Simulation summary

compound, space group, functional, result
Cu6Zn3Sn3Se4S8, "Cm, #8", DFT-HSE06, computed direct band gap 0.93 eV; bandgap calculated with spin–orbit coupling (SOC) 0.92 eV
Sc4N2S3, "C2/m, #12", DFT-HSE06, computed direct band gap 2.45 eV
Li2Nb4O11, "C2/c, #15", DFT-HSE06, computed direct band gap 4.37 eV; bandgap calculated with spin–orbit coupling (SOC) 4.11 eV
Cd(NO3)(OH)·H2O, "Pbca, #61", DFT-HSE06, computed direct band gap 5.21 eV